Calculations on AgCd2AlO4 (I-42m) with HSE06 with spin-orbit coupling where it matters, at 300 K yield a density of states effective mass for electrons mde with the HSE06 hybrid functional of 0.28 mₑ.